Computed values

| Crystal | Space group | System | Theory | Surface formation energy [J/m^2] |
|---|---|---|---|---|
| CuInS2 | R3m | (11-20) surface, 7.8 Å film | r²SCAN | 0.4 |
| orthorhombic CeSr2O4(100) surface | Pbam | 12.1 Å film | r²SCAN | 1.2 |